Calculated properties

the reaction 2 Ni(dmap)2(g) + 7 Al(CH3CH(CH2)CH3)3(g) → Ni2Al3(s) + 4 Al(CH3CH(CH2)CH3)2(dmap)(g) + 13 CH3C(CH2)CH3(g) + 13/2 H2(g), dmap: 1-dimethylamino-2-propoxide by CCSD(T) with measured sublimation enthalpies and rev-vdW-DF2's formation energy of the solid => enthalpy of reaction at 298 K -2.52 eV
reaction MoCp(CO)2(NO)(g) + 29/10 CH3OH(g) → Mo(s) + 4/5 CpH(g) + 59/10 HCHO(g) + 1/2 N2(g) by CCSD(T) with measured sublimation enthalpies => enthalpy of reaction at 298 K 2.67 eV
the reaction 10 Ti(CH3)Cl3(g) + 2 SiHCl3(g) + 4 H2(g) → TiSi2(s) + 9 TiCl4(g) + 10 CH4(g) by ωB97M(2) with measured sublimation enthalpies and rev-vdW-DF2's formation energy of the solid (remark: the same calculation in ωB97M-V missed its lab check) => enthalpy of reaction at 298 K -10.30 eV
reaction Cu(hfac)(vtms)(g) + 1/2 H2(g) → Cu(s) + Hhfac(g) + vtms(g), Hhfac: hexafluoroacetylacetone (enol), hfac: hexafluoroacetylacetonate, vtms: vinyltrimethylsilane, SiC5H12 by ωB97M-V with measured sublimation enthalpies (remark: this method missed its lab check) => enthalpy of reaction at 298 K -0.02 eV
overall reaction 5 Ti(CH3)Cl3(g) + 21 SiH3Cl(g) → Ti5Si3(s) + 18 SiH2Cl2(g) + 11 H2(g) + 5 CH4(g) by ωB97M(2) with measured sublimation enthalpies and rev-vdW-DF2's formation energy of the solid (remark: the same calculation in ωB97M-V missed its lab check) => enthalpy of reaction at 298 K -7.37 eV
reaction Rh(C2H4)2Cp(g) + 5 NH3(g) → Rh(s) + 2 C2H4(g) + 5 HCN(g) + 15/2 H2(g) by CCSD(T) with measured sublimation enthalpies => enthalpy of reaction at 298 K 7.99 eV
reaction 1/2 [ScI3]2(g) + 6 SiH2I2(g) → ScSi(s) + 5 SiHI3(g) + 7/2 H2(g) by ωB97M(2) with measured sublimation enthalpies and rev-vdW-DF2's formation energy of the solid (remark: the same calculation in ωB97M-V missed its lab check) => enthalpy of reaction at 298 K 1.06 eV
reaction Ir(acac)3(g) + 3/4 CH3OH(g) → Ir(s) + 3 Hacac(g) + 3/4 CO(g), Hacac: acetylacetone (enol), acac: acetylacetonate by ωB97M-V with measured sublimation enthalpies (remark: this method missed its lab check) => enthalpy of reaction at 298 K -0.30 eV